First-principles data

* O dangling bond (backed by one Si) near the interface of SiO2 on the polar faces of 4H-SiC, 3.3 Å into the amorphous SiO2 from interface 1, the Si face (0001) of 4H-SiC against SiO2: TASK (remark: one site in one model; the same calculation in HSE06 missed its lab check) Et − Ev (0/-1), 4H-SiC 0.44 eV